{"formula": "bimolecular oxidative-addition reaction between PtCl2(CO)(g) and Cl2(g) producing PtCl4(CO)(g)", "xc": "ωB97M-V//ωB97X-D3(BJ)", "remark": "this method missed its lab check on activation energies; spin-contaminated", "activation enthalpy ΔH‡ at 298 K for the singlet pathway from isolated reactants [kJ mol⁻¹]": 35.0}
{"formula": "the gas-phase reaction Mo(cyclo[CH2CHCHCHCHCHCH])(CO)2 + Si(OH)(CH3)(OSiH3)2 → MoH(cyclo[CH2CHCHCHCHCHCH])(OSi(CH3)(OSiH3)2)(CO)2", "case": "second reactant: a molecular model of a silanol beside a methyl; surface modeled: a low-k organosilicate", "xc": "ωB97M-V//ωB97X-D3(BJ)", "remark": "not checked against measurements", "activation enthalpy ΔH‡ at 298 K for the singlet pathway from isolated reactants [kJ mol⁻¹]": -6.3}
{"formula": "the gas-phase insertion Si(CH3)4 + SiHCl → CH3SiHClSi(CH3)2CH3", "xc": "ωB97M-V//ωB97X-D3(BJ)", "remark": "this method missed its lab check on activation energies", "activation enthalpy ΔH‡ at 298 K for the singlet pathway from isolated reactants [kJ mol⁻¹]": 70.8}
{"formula": "exchange reaction InCl3(g) + GeH4(g) → InHCl2(g) + GeH3Cl(g)", "xc": "ωB97M-V//ωB97X-D3(BJ)", "remark": "not checked against measurements", "activation enthalpy ΔH‡ at 298 K for the singlet pathway from isolated reactants [kJ mol⁻¹]": 81.4}
{"formula": "gas-phase protolysis ScCp3 + CH3OH → Sc(CH3O)Cp2 + CpH", "xc": "ωB97M-V//ωB97X-D3(BJ)", "remark": "this method missed its lab check on activation energies", "activation enthalpy ΔH‡ at 298 K for the singlet pathway from isolated reactants [kJ mol⁻¹]": -27.2}
{"formula": "the gas-phase reaction Hf(CH3)2Cp2 + SiH3OSiOSiH3 → Hf(Si(CH3)(OSiH3)2)(CH3)Cp2", "case": "second reactant: a molecular model of a twofold Si, which is a silylene; surface modeled: silica", "xc": "PW6B95-D3(BJ)//ωB97X-D3(BJ)", "remark": "not checked against measurements", "activation enthalpy ΔH‡ at 298 K for the singlet pathway from isolated reactants [kJ mol⁻¹]": -29.2}
{"formula": "gas-phase reaction between MoCl4 and SiCl3 yielding MoCl3 and SiCl4 by abstraction", "xc": "CCSD(T)//ωB97X-D3(BJ)", "remark": "the same calculation in ωB97M-V missed its lab check on activation energies; its basis overbinds saddles with such heavy atoms, so the barrier is probably too low", "transition-state enthalpy relative to the free reactants at 298 K for the quartet pathway [kJ mol⁻¹]": -14.8}
{"formula": "the gas-phase ligand exchange ZrHCl3 + SiH4 → ZrH2Cl2 + SiH3Cl", "xc": "ωB97M-V//ωB97X-D3(BJ)", "remark": "not checked against measurements; the saddle lies below the separated products", "activation enthalpy ΔH‡ at 298 K for the singlet pathway from isolated reactants [kJ mol⁻¹]": 97.1}
{"formula": "homogeneous gas-phase protolytic reaction between SiH2ClNH2 and NH3 producing SiH2(NH2)2 and HCl", "xc": "PW6B95-D3(BJ)//ωB97X-D3(BJ)", "remark": "the same calculation in ωB97M-V missed its lab check on activation energies; the saddle lies below the separated products", "activation enthalpy ΔH‡ at 298 K for the singlet pathway from isolated reactants [kJ mol⁻¹]": 34.9}
{"formula": "the gas-phase protolysis SnCl4 + CH3SH → Sn(CH3S)Cl3 + HCl", "xc": "ωB97M-V//ωB97X-D3(BJ)", "remark": "this method missed its lab check on activation energies", "activation enthalpy ΔH‡ at 298 K for the singlet pathway from isolated reactants [kJ mol⁻¹]": 54.8}
{"formula": "the gas-phase protolysis WH2Cp2 + CH3SH → WH2(CH3S)Cp + CpH", "xc": "r2SCAN-D4//ωB97X-D3(BJ)", "remark": "the same calculation in ωB97M-V missed its lab check on activation energies; the saddle lies below the separated products; part of the path wasn't followed, so the barrier may be higher", "activation enthalpy ΔH‡ at 298 K for the singlet pathway from isolated reactants [kJ mol⁻¹]": 105.7}
{"formula": "homogeneous gas-phase protolytic reaction between WBr4I and HI producing WBr3I2 and HBr", "xc": "PBE0-D3(BJ)//ωB97X-D3(BJ)", "remark": "the same calculation in ωB97M-V missed its lab check on activation energies; strong spin-orbit coupling is left out", "ΔH‡ (298 K, doublet path, vs. separated reactants) [kJ mol⁻¹]": 2.1}
{"formula": "gas-phase protonolysis Al(N(CH3)2)3 + PH3 → Al(N(CH3)2)2(PH2) + HN(CH3)2", "xc": "PW6B95-D3(BJ)//ωB97X-D3(BJ)", "remark": "the same calculation in ωB97M-V missed its lab check on activation energies", "activation enthalpy ΔH‡ at 298 K for the singlet pathway from isolated reactants [kJ mol⁻¹]": 59.5}
{"formula": "gas-phase addition Mo((CH3)3CN)2(N(CH3)2)2 + SiH4 → MoH(SiH3NC(CH3)3)((CH3)3CN)(N(CH3)2)2", "xc": "PBE0-D3(BJ)//ωB97X-D3(BJ)", "remark": "not checked against measurements; part of the path wasn't followed, so the barrier may be higher", "activation enthalpy ΔH‡ at 298 K for the singlet pathway from isolated reactants [kJ mol⁻¹]": 62.1}
{"formula": "the gas-phase ligand exchange GeH3Cl + AlH3 → GeH4 + AlH2Cl", "xc": "r2SCAN-D4//ωB97X-D3(BJ)", "remark": "not checked against measurements", "activation enthalpy ΔH‡ at 298 K for the singlet pathway from isolated reactants [kJ mol⁻¹]": -17.8}
{"formula": "exchange reaction SiBr4(g) + AlI3(g) → SiBr3I(g) + AlBrI2(g)", "xc": "PW6B95-D3(BJ)//ωB97X-D3(BJ)", "remark": "not checked against measurements", "activation enthalpy ΔH‡ at 298 K for the singlet pathway from isolated reactants [kJ mol⁻¹]": 53.4}
{"formula": "exchange reaction SiF4(g) + TiCl4(g) → SiClF3(g) + TiCl3F(g)", "xc": "PBE0-D3(BJ)//ωB97X-D3(BJ)", "remark": "not checked against measurements", "activation enthalpy ΔH‡ at 298 K for the singlet pathway from isolated reactants [kJ mol⁻¹]": 89.9}
{"formula": "homogeneous gas-phase protolytic reaction between SiI3CH3 and HI producing SiI4 and CH4", "xc": "PBE0-D3(BJ)//ωB97X-D3(BJ)", "remark": "the same calculation in ωB97M-V missed its lab check on activation energies", "activation enthalpy ΔH‡ at 298 K for the singlet pathway from isolated reactants [kJ mol⁻¹]": 192.9}
{"formula": "the gas-phase protolysis IrCl(CO)3 + H2O2 → Ir(OOH)(CO)3 + HCl", "xc": "CCSD(T)//ωB97X-D3(BJ)", "remark": "the same calculation in ωB97M-V missed its lab check on activation energies; the saddle lies below the separated products; its basis overbinds saddles with such heavy atoms, so the barrier is probably too low", "activation enthalpy ΔH‡ at 298 K for the singlet pathway from isolated reactants [kJ mol⁻¹]": 54.9}
{"formula": "gas-phase silylation WH2Cp2 + Si2Cl6 → WH(SiCl3)Cp2 + SiHCl3", "xc": "PBE0-D3(BJ)//ωB97X-D3(BJ)", "remark": "not checked against measurements; part of the path wasn't followed, so the barrier may be higher", "activation enthalpy ΔH‡ at 298 K for the singlet pathway from isolated reactants [kJ mol⁻¹]": 60.3}
{"formula": "gas-phase reaction between SiHCl3 and GeH3 yielding SiHCl2 and GeH3Cl by abstraction", "xc": "ωB97M-V//ωB97X-D3(BJ)", "remark": "this method missed its lab check on activation energies", "ΔH‡ (298 K, doublet path, vs. separated reactants) [kJ mol⁻¹]": 96.9}
{"formula": "homogeneous gas-phase protolytic reaction between Ta(CH3)2Cl3 and HCl producing Ta(CH3)Cl4 and CH4", "xc": "ωB97M-V//ωB97X-D3(BJ)", "remark": "this method missed its lab check on activation energies", "activation enthalpy ΔH‡ at 298 K for the singlet pathway from isolated reactants [kJ mol⁻¹]": 31.6}
{"formula": "gas-phase protonolysis CpIn + N2H4 → In(NH2NH) + CpH", "xc": "PBE0-D3(BJ)//ωB97X-D3(BJ)", "remark": "the same calculation in ωB97M-V missed its lab check on activation energies; the saddle lies below the separated products", "activation enthalpy ΔH‡ at 298 K for the singlet pathway from isolated reactants [kJ mol⁻¹]": 92.3}
{"formula": "the gas-phase abstraction Ga(C2H5)3 + NH2 → Ga(C2H4)(C2H5)2 + NH3", "xc": "PBE0-D3(BJ)//ωB97X-D3(BJ)", "remark": "the same calculation in ωB97M-V missed its lab check on activation energies", "ΔH‡ (298 K, doublet path, vs. separated reactants) [kJ mol⁻¹]": -71.0}